According to DFT (PBEsol), Na4GaI2Cl3 [Cm] has an average ε_∞ of 3.579 and a directionally averaged long-wavelength refractive index of 1.892.
At the DFT (r2SCAN) level, ThTlInF6 [P-6] shows an average ε_∞ of 3.337 and a directionally averaged long-wavelength refractive index of 1.827.
According to r²SCAN+D3(BJ), Al2Te3 [Cc] has an average ε_∞ of 7.094 and a directionally averaged long-wavelength refractive index of 2.663.
Measurements on LiTaO3 (R3c) find an electronic permittivity of 4.73 (single crystal, at 500 nm, in the basal plane, square of index near 500 nm, not long-wavelength limit), a refractive index of 2.176 (single crystal, n0) and a size of the birefringence of 0.002 (at 632.8 nm). At the BLYP level, cubic perovskite lithium metatantalate shows an average ε_∞ of 5.126, a directionally averaged long-wavelength refractive index of 2.264 and a signed birefringence (n_ε − n_ω) of 0.000.
According to GAM, Al3P2Sb [Imm2] (remark: doubtful) has an average ε_∞ of 8.850 and a directionally averaged long-wavelength refractive index of 2.975.
At the DFT (r2SCAN) level, CdIn2S2Se2 [C2] shows an average ε_∞ of 5.956 and a directionally averaged long-wavelength refractive index of 2.441.
At the DFT (PBEsol) level, Rb3ClIBr [Imm2] shows an average ε_∞ of 2.634 and a directionally averaged long-wavelength refractive index of 1.623.
According to DFT (r2SCAN), MgHgZn2TeSe3 [Cm] (remark: doubtful) has an average ε_∞ of 6.918 and a directionally averaged long-wavelength refractive index of 2.630.
According to DFT (r2SCAN), Ba2B2S5 [P1] has an average ε_∞ of 3.776 and a directionally averaged long-wavelength refractive index of 1.943.
At the DFT (PBEsol) level, Si2SeS2 [Cc] shows an average ε_∞ of 5.826 and a directionally averaged long-wavelength refractive index of 2.414.
At the r²SCAN+D3(BJ)-ATM level, In4Al3P6Sb [Cm] shows an average ε_∞ of 9.122 and a directionally averaged long-wavelength refractive index of 3.020.
At the DFT-LDA level, MgBeC4 [Cmmm] shows an average ε_∞ of 5.072 and a directionally averaged long-wavelength refractive index of 2.252.